1. ordered Ta0.5Nb0.5As0.5P0.5 (Imm2), Si(As), 1 in 9: PBE a-axis lattice constant 3.374 Å, length of lattice vector b 3.434 Å, c 11.55 Å, average distance from the dopant site to its 6 nearest neighbors 2.600 Å, relative change in volume per atom -0.238 %
2. BaCuO2 (Cmcm): r2SCAN a-axis lattice constant 3.958 Å, length of lattice vector b 16.50 Å, c 4.036 Å, D_calc 5.868 g/cc, mean nearest-neighbour distance 2.071 Å, shortest interatomic distance 1.872 Å
3. Pt2Bi3 (P63/mmc), Pb substituting for Bi (4-fold site), 4.17% Pb: PBEsol a-axis lattice constant 4.635 Å, c 13.14 Å, average distance from the dopant site to its 4 nearest neighbors 2.868 Å, relative change in volume per atom -0.117 %
4. Al2InGa3N3P3 (P31m): r2SCAN a-axis lattice constant 6.123 Å, c 5.872 Å
5. W5Re2 (C2/m): PBEsol a-axis lattice constant 18.05 Å, length of lattice vector b 4.420 Å, c 2.717 Å, D_calc 19.90 g/cc, mean nearest-neighbour distance 2.682 Å, conventional unit-cell parameter β 96.08 degrees
6. ordered Ge0.5Si0.5O2 (P21), B(Si), 1 in 4: PBE a-axis lattice constant 5.002 Å, length of lattice vector b 5.013 Å, c 6.984 Å, average distance from the dopant site to its 4 nearest neighbors 1.466 Å, relative change in volume per atom -5.654 %
7. IrPtO4 (P-421m): PBE a-axis lattice constant 4.571 Å, c 6.395 Å, D_calc 11.22 g/cc, mean nearest-neighbour distance 1.992 Å, shortest interatomic distance 1.978 Å
8. PbGe (F-43m), C substituting for Ge, 1 in 16: PBE a-axis lattice constant 6.381 Å, average distance from the dopant site to its 4 nearest neighbors 2.408 Å, relative change in volume per atom -3.125 %